Calculated properties

CH2C(NH)NH2 on the Ni/Si-terminated (111) surface of NiSi by rev-vdW-DF2 => minimum bond length from adsorbed-species carbon to surface silicon 2.00 Å, minimum bond length from adsorbed-species nitrogen to surface silicon 1.85 Å, r(C–H) within the adsorbate 1.10 Å, d(C–C) in the adsorbate 1.47 Å, r(C–N) within the adsorbate 1.34 Å, longest intra-adsorbate N-H bond length 1.03 Å
amorphous SiO2, one HCl molecule by transition-state theory on r2SCAN+rVV10 (remark: not checked against measurements; a learned potential made the glass; uncertain by an order of magnitude or more; a real film may be far more permeable) => 5-cell median of log₁₀ permeability at 200 °C in the dilute limit, with permeability in mol·m/(m²·s·Pa) -28.8, 5-cell median of log₁₀ permeability at 400 °C in the dilute limit, with permeability in mol·m/(m²·s·Pa) -24.8, 5-cell median of log₁₀ permeability at 900 °C in the dilute limit, with permeability in mol·m/(m²·s·Pa) -20.6
ordered Hf0.5Zr0.5O2 (Pc), titanium substituting for hafnium, polar orthorhombic phase, Hf and Zr in alternate (001) planes, charge +1, spin 1/2, about C1 symmetry, nucleus: Ti with 7 O at 1.89 to 2.30 Å, part of the defect, 2.14 Å from the atom with the most spin by r2SCAN on HSE06 geometries (remark: a lower, rearranged state exists) => local spin population from Voronoi analysis -0.033 electrons
wurtzite AlN with 16.7% La on the cation sublattice, (0001) layer biaxially strained by +3%, one Al40La8N48 quasirandom cell, no configurational averaging by DFT (LDA) (remark: the same calculation in r2SCAN+rVV10 missed its lab check) => optical dielectric constant normal to the c-axis 5.60, ε∞ parallel to c 5.68
single Cu adatom at an A-type step on Cu(111) with Ag in every other edge site by transition-state theory on r2SCAN+rVV10 (remark: this method missed its lab check on barriers; the added element's arrangement is assumed) => Γ_hop per path for step descent at 25 °C 0.052 s⁻¹, Γ_hop per path for step descent at 100 °C 30 s⁻¹, Γ_hop per path for step descent at 250 °C 42000 s⁻¹, Γ_hop per path for step descent at 400 °C 2.3e+06 s⁻¹
clean Mo(110) single-crystal surface, ordered monolayer of the phosphonic acid C10H6F17O3P (R-PO(OH)2 → RPO3H* + ½ H2, R = 1H,1H,2H,2H-perfluorodecyl), grafting density 2.38 molecules/nm², 1 per simulation cell by r2SCAN+rVV10 on rev-vdW-DF2 geometries (remark: this kind of calculation missed its lab check; such changes were mostly too negative) => coating-induced work function change -0.84 eV
gaseous La(OMe)3, name: trimethoxolanthanum by ωB97M-V without VV10//ωB97X-D3(BJ) => permanent electric dipole moment 2.10 D
aniline adsorbed on hydroxylated α-Al2O3(0001), with 15.3 bridging OH per nm², not dissociated, surface concentration 0.73E14 cm-2 by r2SCAN+rVV10 => adsorbate charge state from Bader charge analysis (net charge, electron gain negative) 0.05 e, adsorption-induced vacuum level shift -0.13 eV